Task: estimate the PBEsol result for GaN3Sc2 in P-3m1, #164 (-2.4% uniaxial strain along [11-20], other dimensions held) (remark: without LO-TO splitting).
Answer: top optical phonon 669 cm⁻¹

Q: What does PET-OMat-S (machine-learned potential) give for Li2NbO6Ta in R-3, #148 (remark: without LO-TO splitting)?
A: The top optical phonon is 866 cm⁻¹.

Task: estimate the PBE result for O6PbSr2Zr in P4/mmm, #123 (on the lattice of Ba2ZrPbO6) (remark: without LO-TO splitting).
Answer: top optical phonon 700 cm⁻¹

Q: What does GFN1-xTB (tight binding) give for NbSe4W in P-3m1, #164 (remark: without LO-TO splitting)?
A: The top optical phonon is 303 cm⁻¹.

Q: What does PET-OMAD-S (machine-learned potential) give for CuPt-ordered In0.5Ga0.5As in R3m, #160 (-0.5% biaxial strain in the (0001) plane) (remark: without LO-TO splitting)?
A: The top optical phonon is 241 cm⁻¹.

Q: What does PBEsol give for ordered Mg0.5Zn0.5O in Pmn21, #31 (remark: without LO-TO splitting)?
A: The top optical phonon is 548 cm⁻¹.

Task: estimate the PBE+D3(BJ) result for MoS2Se2W in P-6m2, #187 (-1.5% biaxial strain in the (0001) plane) (remark: without LO-TO splitting).
Answer: top optical phonon 463 cm⁻¹

Q: What does PBEsol give for sodium oxide (Na2O) in Pn-3m, #224 (remark: without LO-TO splitting)?
A: The top optical phonon is 431 cm⁻¹.

Task: estimate the PET-OMat-S (machine-learned potential) result for D022 tantalum trialuminide in I4/mmm, #139 (-1% uniaxial strain along [110]) (remark: without LO-TO splitting).
Answer: top optical phonon 365 cm⁻¹

Task: estimate the PET-MAD-S 1.6 (machine-learned potential) result for GeSi7 in Pm (-1.2% uniaxial strain along [001]) (remark: without LO-TO splitting).
Answer: top optical phonon 504 cm⁻¹

Task: estimate the PBE result for spinel In2MnO4 (-1.5% biaxial strain in the (001) plane) (remark: without LO-TO splitting).
Answer: top optical phonon 535 cm⁻¹

Q: What does PBEsol give for Fe2ReSi in Fm-3m, #225 (remark: without LO-TO splitting)?
A: The top optical phonon is 302 cm⁻¹.

Task: estimate the PET-OMat-S (machine-learned potential) result for ZrTaTi2Ge2Si6 in C2 (remark: without LO-TO splitting).
Answer: top optical phonon 379 cm⁻¹

Task: estimate the PBE result for C3PbSi2 in P3m1, #156 (at 6 GPa) (remark: without LO-TO splitting).
Answer: top optical phonon 901 cm⁻¹

Task: estimate the PBEsol result for GeIrRuSi in P4mm, #99 (-0.5% biaxial strain in the (001) plane) (remark: without LO-TO splitting).
Answer: top optical phonon 398 cm⁻¹

Task: estimate the r2SCAN result for Hg4SeTe3 in P-43m (-3.6% uniaxial strain along [111]) (remark: without LO-TO splitting).
Answer: top optical phonon 154 cm⁻¹